First-principles data

r²SCAN with HSE06 band edges gives antisite Mg on the Bi sublattice in BiMgVO₅ (No. 14) (under the most favorable growth conditions for the defect) a formation energy at the VBM for charge state +1 of 2.02 eV, a formation energy at the VBM for charge state 0 of 2.24 eV and a formation energy at the VBM for charge state -1 of 3.38 eV.
r²SCAN with HSE06 band edges gives Ti on Ta's site in Sr2CoTaO6 (Fm-3m) (in the growth that favours it most) (remark: further charges may be stable) a formation energy at the VBM for charge state 0 of 1.65 eV and a formation energy at the VBM for charge state -1 of 2.23 eV.